Ga6AuPd5 (Cmmm, orthorhombic) by r²SCAN → permittivity at 633 nm (ε1) -8.5, permittivity at 633 nm (ε2) 14